elementary step CH$_{2}$C(CH$_{2}$)C(CH)CH* → CH$_{2}$C(CH$_{2}$)CCH* + CH* on the Ru/Si-terminated (110) surface of RuSi in the CsCl structure type by harmonic transition-state theory on r2SCAN+rVV10//rev-vdW-DF2 (remark: the same calculation in rev-vdW-DF2 missed its lab check on barriers; the surface itself rearranges) -> log10 k$_{f}$(200 °C) in s⁻¹ -0.5, log10 k$_{f}$(300 °C) in s⁻¹ 2.0, log10 k$_{f}$(400 °C) in s⁻¹ 3.7, log10(k$_{rev}$/s⁻¹) at 300 °C, per site at unit coverages 7.3
gas-phase reaction NbMe5 → NbMe4 + Me by a collision-limit estimate on PBE0-D3(BJ) (remark: not checked against measurements) -> log10 of an upper bound on the high-pressure rate constant in s⁻¹ at 200 °C -1.6, log10 of an upper bound on the high-pressure rate constant in s⁻¹ at 300 °C 1.9, log10 of an upper bound on the high-pressure rate constant in s⁻¹ at 400 °C 4.4
gas-phase reaction SiH3(NSi2H6) + NH3 → SiH2(NH2)(NSi2H6) + H2, NSi2H6: disilylamido by ωB97M-V//PBE0-D3(BJ) -> reaction enthalpy change, ΔH$_{rxn}$ (298 K) -55.1 kJ mol⁻¹, ΔG$_{rxn}$ at 298 K and 1 bar -50 kJ mol⁻¹, ΔG$_{rxn}$ at 500 K and 1 bar -47 kJ mol⁻¹, ΔG$_{rxn}$ at 700 K and 1 bar -45 kJ mol⁻¹
amorphous InGaZnO4 (cooled at 270 K/ps), Ga atom (with a share of the trapped electrons; neighbours O at 1.91, 1.92 and 1.95 Å; nearest metal Ga at 2.54 Å; 4.11 Å from the defect) at an O vacancy holding one H (charge -1; as H on metal; the missing O was bonded to 1 In, 1 Ga and 2 Zn; nearest metals Ga at 1.9 Å, In at 2.2 Å, Zn at 2.2 Å, Zn at 2.7 Å and Zn at 3.6 Å) by r2SCAN ΔSCF (remark: not checked against measurements; a learned potential made the glass; it may ionize in a larger cell; metals trap two of the electrons, and in HSE06 such forms are almost never as stable as charge +1; without the cell's charged background, about 0.2 eV higher per unit of positive charge) -> Ga 2p core-level binding energy shift relative to the Ga average in the defect-free film -0.95 eV
amorphous In-Zn oxide (In:Zn = 5:1), O atom (bonded to 3 In and 1 Zn; 3.92 Å from the defect) at interstitial H (charge -1; as H on metal; nearest metals In at 1.9 Å, In at 1.9 Å, Zn at 2.8 Å, Zn at 2.9 Å and In at 3.1 Å) by r2SCAN (remark: not checked against measurements; a learned potential made the glass; usually not the lowest form at this charge; includes a lasting rearrangement of the glass; without the cell's charged background, about 0.2 eV higher per unit of positive charge; with the core hole its sign may differ) -> initial-state chemical shift of the O 1s binding energy from its mean in the defect-free film 0.01 eV, initial-state chemical shift of the O 1s XPS binding energy from the same atom's defect-free value 0.14 eV
an isolated pair of neutral P and Se atoms, lowest electronic state found, classical scattering by the repulsive part of the potential, P striking Se at rest, by laboratory energy by scalar-relativistic r2SCAN (remark: not checked against measurements) -> elastic stopping cross section at 139 eV 202 eV Å², elastic stopping cross section at 418 eV 346 eV Å², elastic stopping cross section at 1392 eV 577 eV Å², elastic stopping cross section at 4177 eV 809 eV Å²
TiO$_{2}$:Ca (rutile, 1 Ca_Ti + 1 V_O in 12 f.u.), min-energy config. found, stress = 0, SG Pm by r2SCAN+rVV10 (remark: not checked against measurements; the rutile cell is partly reconstructed; the rutile cell can't hold a distortion that may lower it) -> effective number of neighbours coordinating calcium 4.7, maximum Ca displacement from the ideal position 0.84 angstrom, maximum O displacement from the ideal position 0.29 angstrom
bare Rh(111), S atom (bonded to C, and to Rh of the surface) of intact adsorbed COS, coverage 1.01 per nm² by RPBE ΔSCF on r2SCAN+rVV10 geometries (remark: its lab check passed, but had no case like this; at best metastable, as a reacted form is lower) -> S 2p3/2 binding energy (referenced to the Fermi level, calibrated to one measured line) 163.44 eV
A-La$_{2}$O$_{3}$, H$_\text{i}$ center, charge +1, Cs symmetry, local vibrational mode: the highest of 3, mainly a stretch of O-H by HSE06 at r2SCAN's lattice (remark: the structure may be metastable in r2SCAN; rough, as the stretch pulls hard on its neighbours) -> harmonic frequency 3587 cm-1
acetylacetone (enol) adsorbed on α-cristobalite SiO2(101) with 4.9 F per nm², non-dissociative adsorption, θ = 0.61 nm⁻² by RPA+rSE@PBEsol//r2SCAN+rVV10 (remark: not checked against measurements) -> adsorption energy (negative if bound) -0.52 eV
amorphous multicomponent oxide with In, Ga and Zn cations in a mole ratio of 3:2:1, O atom (bonded to 2 In, 1 Ga and 1 Zn; 2.76 Å from the defect) at an O vacancy holding one H (charge -1; as H on metal; the missing O was bonded to 2 In and 1 Zn; nearest metals In at 2.0 Å, Zn at 2.3 Å, In at 2.5 Å, Ga at 2.8 Å and Ga at 3.4 Å) by r2SCAN (remark: such values missed their lab check; a learned potential made the glass; it may ionize in a larger cell; metals trap two of the electrons, and in HSE06 such forms are almost never as stable as charge +1) -> ¹⁷O quadrupolar coupling constant C_Q 1.68 MHz, electric field gradient asymmetry parameter 0.83
bare W(110) slab, tetrakis(dimethylamido)hafnium adsorbed on a full inhibitor layer of pyridine (bound by pyridine → C5H4N* + ½ H2; 4.7 per nm²), 1.48 nm² supercell by optB88-vdW//r2SCAN+rVV10 (remark: not checked against measurements) -> adsorption energy of the intact molecule, negative when bound -0.85 eV
bare Cu(111), ordered monolayer of the alkyne C10H18 (R-C≡CH → RCC* + ½ H2, R = octyl), 4.55 molecules per nm², 1 per cell by rev-vdW-DF2 (remark: this kind of calculation missed its lab check) -> height of the monolayer's topmost atom above that of the uncoated surface, excluding hydrogen atoms 10.0 angstrom
reconstruction of the F-bearing fluorinated (10-10) face of hexagonal wurtzite ZnO, with 0.7 O removed per nm² and 2 F put in place of each, 1.34 nm² surface cell by r2SCAN+rVV10 (remark: a rebuilt layer, which a real surface needn't reach) -> mean atoms-in-molecules (AIM) charge on added F attached to 3 Zn and sitting more than 0.6 Å below the highest of them -0.79 e, avg. F-Zn bond length (added F bonded to 3 Zn, ≥1 of them over 0.6 Å above it) 2.044 angstrom
Si(111), with one H on each top Si atom, then modified (added HF: 5.2 per nm²), recoil ejection of SiF3 from the surface, kick along the outward normal to the group SiF3 as a whole, which has 1 Si-Si bond to the surface and whose Si lies 1.13 Å below the highest atom, 1.15 nm² cell at 0 K by r2SCAN molecular dynamics (remark: this method missed its lab check on differences between elements' cohesive energies; the threshold for a recoil of one of its atoms alone could be quite different) -> threshold recoil energy (at which the Si leaves as SiF3(SiH2)) 6.02 eV
ordered Hf$_{0.5}$Zr$_{0.5}$O$_{2}$ (Pc), O$_\text{i}$–O$_\text{i}$, polar orthorhombic phase, Hf and Zr in alternate (001) planes, charge 0, on the O site with 2 Zr at 2.04 to 2.16 Å and 1 Hf at 2.13 Å, atom: Zr with 8 O at 2.03 to 2.31 Å, 2.1 Å from the defect by PBEsol ΔSCF on r2SCAN geometries (remark: such values missed their lab check, which had only other elements) -> Zr 3d binding energy shift with respect to the pristine bulk -0.14 eV
amorphous In-Zn oxide (In:Zn = 1:1), O atom (bonded to 1 In and 3 Zn; 2.85 Å from the defect) at an O vacancy (charge 0; the missing O was bonded to 2 In and 2 Zn; nearest metals Zn at 1.6 Å, In at 2.0 Å, Zn at 2.1 Å, In at 2.3 Å and Zn at 3.4 Å) by r2SCAN (remark: such values missed their lab check; a learned potential made the glass; it may ionize in a larger cell) -> ¹⁷O quadrupolar coupling constant C_Q 3.39 MHz, electric field gradient asymmetry parameter 0.19
[Cu(C$_{5}$H$_{5}$N)(H$_{2}$O)$_{4}$]2+ cation in aqueous media, square pyramidal, doublet, ligand bound by 1 ring N; ligand, in any protonation state: pyridine by ωB97M-V/SMD//B3LYP-D4 with no outer waters -> Cu charge in Knizia's intrinsic atomic orbital scheme 1.44 e, intrinsic atomic orbital charge on the pyridine ligand 0.19 e, IAO charge per coordinated H2O (avg.) 0.09 e, highest IAO charge on any H atom 0.444 e, spin population on Cu 0.75
gas-phase reaction AlH(CH3)Cl → Al(CH2)Cl + H2 by CCSD(T)//PBE0-D3(BJ) (remark: not checked against measurements) -> molar enthalpy of reaction at 298 K 289.6 kJ mol⁻¹
dangling bond of O3≡Si• type near the SiO$_{2}$/Si$_{0.75}$Ge$_{0.25}$(001) interface (Si$_{0.75}$Ge$_{0.25}$ strained to Si), 3.6 Å into the amorphous SiO2 from interface 2, total charge 0, reaction: Si• + HF → Si-F + H by LC-ωPBE (remark: one path at one site in one model; the released atom ends up bonded, not free; not checked against measurements) -> initial-state energy relative to the isolated neutral dangling bond and gas-phase HF -0.29 eV, apparent activation energy relative to the separated neutral dangling bond and gas-phase HF 0.79 eV, energy of the separated products relative to the separated reactants -1.07 eV
aqueous half-reaction [MoO2Cl(OH)(H2O)2] + e⁻ ⇌ [MoOCl(OH)3(H2O)]⁻ by LC-ωPBE-D3(BJ)/SMD//B3LYP-D4 with no outer waters and a literature proton hydration energy (remark: the same calculation in ωB97M-V/SMD missed its lab check; the method's mean absolute error on like measurements is 0.44 V) -> standard potential E° vs. SHE 0.24 V
(100) facet of δ-ZnCl$_{2}$, reaction Zn* + 2 Cl* + pyridine(g) → Zn vacancy + ZnCl2(py)(g) (py = pyridine) at a top Zn atom (originally bonded to 4 Cl), 1.82 nm² surface cell by RPBE//r2SCAN+rVV10 (remark: not checked against measurements) -> overall ΔE per removed atom 0.45 eV
two adjacent S vacancies across the layer in suspended single-layer 1T-HfS$_{2}$ by HSE06 (remark: such sites, shapes and spins missed their lab check) -> N_↑ − N_↓ (q = +2) 0.0 Bohr magnetons
a-InZnO (In:Zn = 1:5), Zn atom (bonded to 4 O; 3.73 Å from the defect) at an O vacancy holding two H (charge 0; as two H on metals; the missing O was bonded to 3 In; nearest metals In at 2.0 Å, In at 2.3 Å, In at 2.8 Å, Zn at 3.5 Å and Zn at 3.6 Å) by r2SCAN (remark: not checked against measurements; a learned potential made the glass; with the core hole its sign may differ) -> initial-state chemical shift of the Zn 1s binding energy from its mean in the defect-free film 0.34 eV, initial-state chemical shift of the Zn 1s XPS binding energy from the same atom's defect-free value 0.13 eV
polar orthorhombic (Pca21) ZrO2 with Lu on 18.8% of the cation sites and compensating vacancies on 4.69% of the O sites, stress-free, one quasi-random Zr26Lu6O61 cell by r2SCAN+rVV10 (remark: the polar phase is strongly distorted) -> ε$_{r}$^S (static, mean) 27.9, ε$_{aa}$(0) at fixed strain, a being the long axis 23.6, strain-clamped static dielectric constant ε$_{bb}$ 25.7, clamped static relative permittivity along the polar axis c 34.5
Ti (P6$_{3}$/mmc), Sc substituting for Ti at the I2 intrinsic stacking fault on (0001) by r2SCAN (remark: this method missed its lab check) -> change in fault energy per 1% of sites, estimated for a dilute random solid solution 4.7 mJ/m²
amorphous In-Ga-Zn oxide (In:Ga:Zn = 3:1:2), O atom (bonded to 1 In and 3 Zn; 3.30 Å from the defect) at an O vacancy holding one H (charge -1; as H on metal; the missing O was bonded to 3 In; nearest metals In at 1.5 Å, In at 2.2 Å, Ga at 2.5 Å, In at 2.7 Å and In at 3.5 Å) by r2SCAN (remark: such values missed their lab check; a learned potential made the glass; it may ionize in a larger cell; metals trap two of the electrons, and in HSE06 such forms are almost never as stable as charge +1; includes a lasting rearrangement of the glass) -> ¹⁷O quadrupolar coupling constant C_Q 2.15 MHz, electric field gradient asymmetry parameter 0.36
gas-phase dissociative ionization e⁻ + SnMe2(CF3) → SnMe2⁺ + CF3 + 2 e⁻ by ωB97M-V//ωB97X-D3(BJ) (remark: not checked against measurements) -> thermochemical threshold at 0 K 9.44 eV
alpha-Al$_{2}$O$_{3}$, F$_\text{O}$–F$_\text{O}$, charge -2, atom: F with 3 Al at 1.77 to 2.31 Å, 1 F at 2.13 Å and 3 O at 2.18 to 2.27 Å, part of the defect by r2SCAN (remark: the vacancy's electrons may be shared out unevenly) -> F Bader charge q (ground state) -0.93 e
monoclinic ZrO$_{2}$, Vac$_\text{Zr}$ center, total magnetization (μB): 0 for q = -2, 1 for q = -3, metastable minimum for q = -3 by DD-r2SCAN (remark: one charge is never the lowest (negative U); one vibration describes it poorly; from an extrapolated curve; such barriers missed their lab check, and real ones can be far lower) -> electron capture barrier E$_{b}$ (classical, CCD, initial charge state q = -2) 0.11 eV, Marcus barrier for electron capture in charge state -2 0.01 eV
bare TiN(100), Cl atom (bonded to Si, and to Ti of the surface; Cl-Si 2.12 Å, Cl-surface Ti 2.77 Å) of intact adsorbed Si(nPr)Cl3, coverage 0.86 per nm² by r2SCAN+rVV10 (remark: at best metastable, as a reacted form is lower; a bond of the surface opens) -> Δz above the uppermost heavy atom of the adsorbate-free surface 2.7 angstrom
scandium-doped HfO$_{2}$, monoclinic P21/c polymorph, 6.25% cation-site substitution, 1.56% of O sites vacant as compensation, on a (001) polar-phase template at -3% epitaxial strain, in its own energetically favored orientation, one Hf$_{30}$Sc$_{2}$O$_{63}$ quasirandom configuration by r2SCAN+rVV10 -> mean q$_{B}$(Sc) 2.10 e, mean q$_{B}$(Hf) 2.71 e, mean q$_{B}$(O) -1.36 e